First-principles data

Within ωB97X-D3(BJ), the product complex of the gas-phase ligand exchange Ru(Me-amd)2(CO)2 + BH3 → RuH(Me-amd)(CO)2 + BH2N(C(CH3)(NCH3))(CH3) (singlet; Me-amd: N,N'-dimethylacetamidinate) is found to have a r(B–N) for the bond made in the reaction of 1.55 Å and a Mayer bond order of the B–N bond formed in the reaction of 0.89.

The Ru vacancy at the top of the slip by 1/3[-12-10] on (10-10) in Ru (P63/mmc) was studied in r2SCAN (remark: not checked against measurements), where its segregation energy at the site closest to the fault plane (negative = bound) equals -0.400 eV and its ΔE_seg (most favorable site near the fault, negative = segregation favored) equals -0.548 eV.

An In atom (bonded to 5 O and 1 H; to 6 O without the defect; 1.87 Å from the defect) at an O vacancy holding two H (charge 0; as two H on metals; the missing O was bonded to 4 In and 1 Zn; nearest metals Zn at 1.7 Å, In at 2.4 Å, In at 2.6 Å, In at 2.7 Å and In at 2.7 Å) in a-InZnO (In:Zn = 5:1) was studied in r2SCAN (remark: not checked against measurements; a learned potential made the glass; with the core hole its sign may differ), where its initial-state In 1s binding energy relative to the average for indium in the defect-free film equals 0.39 eV and its defect-induced initial-state shift in the In 1s binding energy of the same atom equals 0.29 eV.

An O atom (bonded to 4 Zn; 3.77 Å from the defect) at an O vacancy holding two H (charge +2; as one H on metal and a hydroxyl; the missing O was bonded to 1 Ga and 2 Zn; nearest metals Ga at 1.8 Å, Zn at 1.9 Å, Zn at 2.9 Å, Ga at 3.3 Å and Zn at 3.4 Å) in amorphous mixed oxide of indium, gallium and zinc in the atomic proportions 1:1:4 was studied in HSE06 on r²SCAN geometries (remark: such values missed their lab check; a learned potential made the glass), where its ¹⁷O quadrupolar coupling constant C_Q equals 4.53 MHz.

Within rev-vdW-DF2 on r²SCAN+rVV10 geometries, the reaction C=C + HF → C(F)-CH of one molecule with one C=C bond in hydrogenated amorphous carbon (a-C:H, 36 at.% H, C96H54 cell) (at one 1.35 Å bond picked as typical, with the attacked C bonded to 3 C, and the double bond's other C to 1 H and 2 C at angles of 120° and 124° to the bond) (remark: barely checked against measurements; the glass is a bond-switching model; probably about 0.2 eV too low, to judge by coupled cluster on molecules) is found to have a transition state energy E_TS (referenced to the free gas and pristine glass) of 1.72 eV and a ΔE‡ relative to the molecule's lowest minimum beside the bond of 2.06 eV.

Within transition-state theory on r²SCAN+rVV10, the reaction MoOCl4 → MoOCl3* + Cl* at a full inhibitor layer of bis(dimethylamino)dimethylsilane (bound by SiMe2(NMe2)2 → SiC4H12N* + C2H6N*; 1.3 per nm²) on bare tungsten(110) (lateral cell area 1.48 nm², under 10 Pa of gas) (remark: not checked against measurements; from a constrained structure, not a true saddle; other bonds change too; with estimated vibrations) is found to have a log10(k_rev/s⁻¹) at 400 °C of 7.1.

A C atom (bonded to 3 H and C; one of 2 alike) of intact adsorbed AlMe2(OiPr) on bare (0001) surface of α-Al2O3 (adsorbate coverage of 0.73 per nm²) was studied in r²SCAN ΔSCF on r²SCAN+rVV10 geometries (remark: its lab check passed, but had no case like this; at best metastable, as a reacted form is lower), where its C 1s core-level binding energy (CLBE, from the surface's pre-adsorption vacuum level, aligned to one measured peak) equals 290.03 eV.

Within PBEsol, the Σ3 asymmetric [1-10] tilt GB with boundary planes (552) and (112) in CsCl-type IrAl (remark: not checked against measurements) is found to have a grain boundary energy of 1.487 J m-2.